Calculated properties

Within DFT (r2SCAN), Hf₂ON₂ (space group P1) is found to have an elastic tensor component C24 of -1.6 GPa, an elastic tensor component C25 of -1.4 GPa, an elastic tensor component C26 of -6.3 GPa, an elastic tensor component C34 of -0.1 GPa, an elastic tensor component C35 of 0.2 GPa and an elastic tensor component C36 of 7.9 GPa.
Ag3CrF7 (space group Cm) was studied in r2SCAN+U, where its elastic tensor component C46 equals 0.6 GPa.
CaAgScSe₃ (space group P2₁/m) was studied in DFT (r2SCAN), where its elastic tensor component C46 equals 1.0 GPa.
C₁₀H₁₁NO₄S (space group P1̄) was studied in r2SCAN+rVV10, where its elastic tensor component C11 equals 13.2 GPa, its elastic tensor component C12 equals 11.0 GPa, its elastic tensor component C13 equals 4.7 GPa, its elastic tensor component C22 equals 22.6 GPa, its elastic tensor component C23 equals 3.7 GPa and its elastic tensor component C33 equals 15.4 GPa.
Within r2SCAN+U, lithium manganese silicate (space group Pc) is found to have an elastic tensor component C44 of 38.2 GPa, an elastic tensor component C55 of 46.2 GPa, an elastic tensor component C66 of 40.9 GPa, an elastic tensor component C15 of -0.3 GPa, an elastic tensor component C25 of -0.8 GPa and an elastic tensor component C35 of -1.8 GPa.
Within DFT (r2SCAN), Sr₂MgWN₄ (space group Pmmn) (remark: elastically unstable) is found to have an elastic tensor component C11 of 189 GPa, an elastic tensor component C12 of 44.1 GPa, an elastic tensor component C13 of 45.8 GPa, an elastic tensor component C22 of 169 GPa, an elastic tensor component C23 of 76.3 GPa and an elastic tensor component C33 of 188 GPa.
NiPd₂Cu₂ (space group C2/m) was studied in DFT (r2SCAN), where its elastic tensor component C44 equals 78.9 GPa, its elastic tensor component C55 equals 50.5 GPa, its elastic tensor component C66 equals 91.2 GPa, its elastic tensor component C15 equals 29.1 GPa, its elastic tensor component C25 equals -5.3 GPa and its elastic tensor component C35 equals -20.0 GPa.
Within DFT (r2SCAN), Hf₂CrPd (space group P4/mmm) is found to have an elastic tensor component C11 of 210 GPa, an elastic tensor component C12 of 117 GPa, an elastic tensor component C13 of 110 GPa, an elastic tensor component C33 of 136 GPa, an elastic tensor component C44 of 71.2 GPa and an elastic tensor component C66 of 59.6 GPa.
antiperovskite Co₃InN was studied in DFT (r2SCAN), where its elastic tensor component C11 equals 365 GPa, its elastic tensor component C12 equals 140 GPa and its elastic tensor component C44 equals 101 GPa.
Within r2SCAN+U, V₂O₃F₃ (space group P1) is found to have an elastic tensor component C45 of -5.1 GPa, an elastic tensor component C46 of -5.2 GPa and an elastic tensor component C56 of 14.0 GPa.
Y₄SnTeSe₂ (space group P2/m) was studied in r2SCAN+rVV10, where its elastic tensor component C11 equals 125 GPa, its elastic tensor component C12 equals 38.7 GPa, its elastic tensor component C13 equals 51.4 GPa, its elastic tensor component C22 equals 122 GPa, its elastic tensor component C23 equals 52.0 GPa and its elastic tensor component C33 equals 107 GPa.
ZnPdO₃ (space group R3̄) was studied in DFT (r2SCAN), where its elastic tensor component C11 equals 309 GPa, its elastic tensor component C12 equals 152 GPa, its elastic tensor component C13 equals 136 GPa, its elastic tensor component C33 equals 221 GPa, its elastic tensor component C44 equals 38.5 GPa and its elastic tensor component C14 equals 11.8 GPa.
Ta₄Nb₅Pd (space group P4/mmm) was studied in DFT (r2SCAN), where its elastic tensor component C11 equals 265 GPa, its elastic tensor component C12 equals 161 GPa, its elastic tensor component C13 equals 152 GPa, its elastic tensor component C33 equals 254 GPa, its elastic tensor component C44 equals 40.2 GPa and its elastic tensor component C66 equals 48.1 GPa.
Within DFT (r2SCAN), GaAl₃P₄ (space group P4̄3m) is found to have an elastic tensor component C11 of 138 GPa, an elastic tensor component C12 of 65.4 GPa and an elastic tensor component C44 of 68.0 GPa.
C₅H₆N₄ (space group P1̄) was studied in r2SCAN+rVV10, where its elastic tensor component C45 equals -4.0 GPa, its elastic tensor component C46 equals 0.2 GPa and its elastic tensor component C56 equals 1.3 GPa.
Within DFT (r2SCAN), Nb2CoAs (space group P21/m) is found to have an elastic tensor component C46 of 18.2 GPa.
Within DFT (r2SCAN), Mg3Pd5 (space group Cmmm) is found to have an elastic tensor component C11 of 140 GPa, an elastic tensor component C12 of 118 GPa, an elastic tensor component C13 of 108 GPa, an elastic tensor component C22 of 175 GPa, an elastic tensor component C23 of 81.3 GPa and an elastic tensor component C33 of 176 GPa.
η-Mo3Fe3N (space group Fd-3m) was studied in DFT (r2SCAN), where its elastic tensor component C11 equals 393 GPa, its elastic tensor component C12 equals 144 GPa and its elastic tensor component C44 equals 108 GPa.
MnGe₂O₆ (space group C2/c) was studied in r2SCAN+U, where its elastic tensor component C44 equals 56.1 GPa, its elastic tensor component C55 equals 74.1 GPa, its elastic tensor component C66 equals 78.0 GPa, its elastic tensor component C15 equals 7.1 GPa, its elastic tensor component C25 equals -17.1 GPa and its elastic tensor component C35 equals 3.9 GPa.
Within DFT (r2SCAN), L12 La3In (space group Pm-3m) is found to have an elastic tensor component C11 of 61.3 GPa, an elastic tensor component C12 of 23.9 GPa and an elastic tensor component C44 of 26.9 GPa.
Within DFT (r2SCAN), AgPd5Se8 (space group F-43m) is found to have an elastic tensor component C11 of 100 GPa, an elastic tensor component C12 of 79.3 GPa and an elastic tensor component C44 of 21.8 GPa.
Within DFT (r2SCAN), Sc₄Ni₂RhGa (space group R3̄m) is found to have an elastic tensor component C11 of 184 GPa, an elastic tensor component C12 of 82.6 GPa, an elastic tensor component C13 of 72.2 GPa, an elastic tensor component C33 of 192 GPa, an elastic tensor component C44 of 49.0 GPa and an elastic tensor component C14 of -8.1 GPa.
Hf₂ZrIn₃ (space group Cmmm) was studied in DFT (r2SCAN), where its elastic tensor component C44 equals 84.1 GPa, its elastic tensor component C55 equals 84.1 GPa and its elastic tensor component C66 equals 64.6 GPa.
LaAg2Zn2 (space group I4/mmm) was studied in DFT (r2SCAN), where its elastic tensor component C11 equals 90.1 GPa, its elastic tensor component C12 equals 60.5 GPa, its elastic tensor component C13 equals 70.6 GPa, its elastic tensor component C33 equals 92.4 GPa, its elastic tensor component C44 equals 28.2 GPa and its elastic tensor component C66 equals 16.7 GPa.
Within DFT (r2SCAN), Pd3Se4 (space group C2/m) is found to have an elastic tensor component C44 of 31.8 GPa, an elastic tensor component C55 of 29.0 GPa, an elastic tensor component C66 of 15.1 GPa, an elastic tensor component C15 of -6.2 GPa, an elastic tensor component C25 of 3.6 GPa and an elastic tensor component C35 of 7.0 GPa.
Within DFT (r2SCAN), beta-YbAlB₄ is found to have an elastic tensor component C11 of 509 GPa, an elastic tensor component C12 of 46.4 GPa, an elastic tensor component C13 of 33.1 GPa, an elastic tensor component C22 of 484 GPa, an elastic tensor component C23 of 39.7 GPa and an elastic tensor component C33 of 364 GPa.
C3H10CaCl2N2O4 (space group P-1) was studied in r2SCAN+rVV10, where its elastic tensor component C24 equals 3.2 GPa, its elastic tensor component C25 equals -4.1 GPa, its elastic tensor component C26 equals -7.3 GPa, its elastic tensor component C34 equals 10.2 GPa, its elastic tensor component C35 equals 4.8 GPa and its elastic tensor component C36 equals 0.6 GPa.
Within r2SCAN+rVV10, C24H26Cl2CoN4O16 (space group P-1) is found to have an elastic tensor component C45 of -1.8 GPa, an elastic tensor component C46 of -1.2 GPa and an elastic tensor component C56 of -2.3 GPa.
ZrTi₂Pd₄P₄ (space group Pm) was studied in DFT (r2SCAN), where its elastic tensor component C46 equals -1.7 GPa.
Within DFT (r2SCAN), HfNi₄Ir (space group F4̄3m) is found to have an elastic tensor component C11 of 383 GPa, an elastic tensor component C12 of 162 GPa and an elastic tensor component C44 of 123 GPa.
TaPd₃Au₂ (space group Cmmm) was studied in DFT (r2SCAN), where its elastic tensor component C44 equals 90.9 GPa, its elastic tensor component C55 equals 99.0 GPa and its elastic tensor component C66 equals 70.8 GPa.
Within DFT (r2SCAN), ScP2O7 (space group P21) is found to have an elastic tensor component C44 of 49.2 GPa, an elastic tensor component C55 of 17.9 GPa, an elastic tensor component C66 of 47.3 GPa, an elastic tensor component C15 of -13.7 GPa, an elastic tensor component C25 of -15.7 GPa and an elastic tensor component C35 of -12.3 GPa.